First-principles data

monoclinic LaYO2(O2) (space group Cm); evGW0; calculated band gap 6.63 eV
monoclinic Sr2Zn2In (space group C2/c), (11-1) face; r2SCAN meta-GGA; work function 2.94 eV
tetragonal Zr4ZnGa10Al (space group P4mm); r²SCAN+rVV10; elongation of the equilibrium shape 1; flatness of the equilibrium shape 1.05; mean surface energy of the equilibrium shape 1.53 J/m²; formation energy of a 5 nm particle -0.318 eV per atom; sphericity of the equilibrium shape 0.94; share of the equilibrium shape on {001} 12 %
CdZn2O3 (space group Cmc21), (110) surface; r2SCAN meta-GGA; surface energy 1.07 J/m2
GaAlN2 (space group Pmc21); r2SCAN meta-GGA; flatness of the equilibrium shape 1.06; mean surface energy of the equilibrium shape 2.365 J/m²; formation energy of a 5 nm particle -0.926 eV per atom
rhombohedral Ca2Mg7 (space group R-3m), (10-11) face; r2SCAN meta-GGA; surface energy 0.73 J/m2
tetragonal ordered Mg0.5Zn0.5Se (space group P-4m2); HSE06 hybrid DFT; calculated band gap 2.94 eV
tetragonal Mg16Co15Ge16As (space group I-42m); r2SCAN meta-GGA; energy of formation -0.18 eV/atom
cubic ordered Mg0.125Cd0.875O (space group Fm-3m); HSE06 hybrid DFT; calculated band gap with spin-orbit coupling 1.08 eV; density 7.72 g/cm³; energy above competing phases 37 meV/atom
orthorhombic CaPtCd (space group Pnma), (101) face; r2SCAN meta-GGA; surface energy 0.94 J/m2
tetragonal SrTe3O8 (space group P42/m); r2SCAN meta-GGA; density 6.21 g/cm³; energy above competing phases -26 meV/atom; cohesive energy 4.15 eV/atom
TaNi2 (space group I4/mmm), (110) surface; r2SCAN meta-GGA; adsorption energy of whole CH4 in r2SCAN -0.20 eV
rhombohedral UZrC2 (space group R-3m); r2SCAN meta-GGA; net moment 0.00 μB/atom
tetragonal LiCu3 (space group I4/mmm); r2SCAN meta-GGA; net moment 0.00 μB/atom
rhombohedral La3BiO6 (space group R-3), Al at an interstitial site (Al_i); r²SCAN, against HSE06's band edges; defect's acceptor level, above the valence-band top 2.37 eV
Lu6Se2S3 (space group C2/m); r2SCAN meta-GGA; net moment 0.00 μB/atom
monoclinic Co6C13O12S2 (space group Cc), neutral O vacancy (V_O); r²SCAN+rVV10; change of the net moment by a vacancy 0.00 μB
tetragonal V5Sb4 (space group I4/m); r2SCAN meta-GGA; largest atomic moment 1.86 μB; magnetisation 0.36 T; size of the spin polarisation at Fermi level 17 %
cubic La4RuAg (space group F-43m); r2SCAN meta-GGA; shear modulus 9 GPa; Young's modulus 26 GPa
tetragonal Zn2OS (space group I-42d); DD-r²SCANH with spin-orbit coupling; calculated band gap 3.14 eV; vs measured: ZnO0.5S0.5 (alloy): band gap 2.6 eV (film)
tetragonal CaCdW2O8 (space group I-4); HSE06 hybrid DFT; calculated band gap 4.74 eV
trigonal Rh2Cu (space group P-3m1); r2SCAN meta-GGA; shear modulus 115 GPa; Young's modulus 296 GPa
breyite (CaSiO3); HSE06 hybrid DFT; calculated band gap 6.60 eV
LiBeBO3 (space group P-1), (001) surface; band alignment in G0W0 (on r²SCAN's bands); ionisation energy by G0W0 8.96 eV; electron affinity by G0W0 at the most stable face -0.95 eV
orthorhombic Ag3AuIn (space group Pnma); r2SCAN meta-GGA; bulk modulus 97 GPa
orthorhombic MgInCrS4 (space group Imma); HSE06 hybrid DFT; calculated least direct gap 2.68 eV
orthorhombic LaYO3, O interstitial (O_i); r²SCAN, against HSE06's band edges; defect's donor level, below the conduction-band bottom 6.00 eV; defect's acceptor level, above the valence-band top 2.18 eV; defect's deepest level, from the nearer band edge 2.18 eV
hexagonal Zr3Ti2Ga3 (space group P63/mcm); r2SCAN meta-GGA; surface energy of the lowest termination of the easiest face 1.84 J/m²; work function of the lowest termination of the easiest face 3.66 eV
Hg3BeTe4 (space group P-43m); r²SCAN+rVV10; shear modulus 17 GPa; Young's modulus 46 GPa
3C-GeC; r2SCAN meta-GGA; density 5.90 g/cm³; energy above competing phases 368 meV/atom; cohesive energy 5.38 eV/atom
trigonal BiInTe (space group P-3m1); vdW-DF-cx; energy of formation -0.14 eV/atom
NaInW2O8 (space group P2/c); HSE06 hybrid DFT; calculated least direct gap 4.84 eV